DFT results

Q: What does PBEsol give for Sr<sub>2</sub>Cu in I4/mmm?
A: The elastic Debye temperature is 181.7 K.

Task: estimate the MACE-MPA-0 (machine-learned potential) result for Al<sub>3</sub>B<sub>2</sub>P<sub>5</sub> in Imm2.
Answer: elastic Debye temperature 544.1 K